Calculated properties

1. isolated Sn adatom on F-passivated Si(111) with one F per top-layer Si atom: r2SCAN+rVV10 (remark: a lower site may have been missed; the adatom is metastable, as it's lower once it enters or rearranges the surface; an idealized termination) minimum adatom–F distance in the ground-state adsorption geometry 2.38 Å, perpendicular height over the clean surface's highest atom, in the most favorable site 0.90 Å, abs(ms) of the adatom from Hirshfeld partitioning, lowest-energy adsorption site 0.00 Bohr magnetons